Calculations on a neutral scandium-on-calcium antisite defect in rhombohedral CaScAu4Al2 (R-3m, rhombohedral) (32-atom cell, from the pure elements) with MACE-MPA-0 (machine-learned potential) yield an energy of formation of -0.22 eV.